According to SevenNet-0 (machine-learned potential), rhombohedral Al2GaO6Sc (R3) has a bulk modulus B_0 of 203 GPa. At the SevenNet-l3i5 (machine-learned potential) level, a sheet of In2ClBr (+3% biaxial strain in its plane) shows a strain energy E_s of 5.273 meV per atom and a mean in-plane 2D stress (positive = tensile) of 0.503 N/m.